Calculated properties

| formula | space group | functional | result |
|---|---|---|---|
| CdZn4Se2Te3 | R3m | optB88-vdW | volume 28.8 Å³ per atom |
| ZnV4GaC2 | P-6m2 | HSE06 | calculated band gap 0.00 eV |